DFT results

NaSr₂Pb₂B₃N₆ (Fmmm, orthorhombic) was studied in r2SCAN, where its V/N equals 15 Å3/atom.